Q: What does r2SCAN+rVV10 give for the reaction Si-O-H* + LaCp3 → Si-O-La(C5H5)2* + CpH (next cycle's ligand exchange; following O-H* + SiCl4 → O-SiCl3* + HCl and then O-SiCl3* + H2O → O-SiCl2(OH)* + HCl and then O-SiCl2(OH)* + H2O → O-SiCl(OH)2* + HCl and then O-SiCl(OH)2* + H2O → O-Si(OH)3* + HCl; the grafted Si is bonded to one O of the surface) on OH-terminated α-cristobalite SiO$_{2}$(101) with 4.9 OH nm⁻² as single silanols (1.63 nm² surface cell)?
A: The length of the new lanthanum–oxygen bond in the reaction product is 2.18 Å.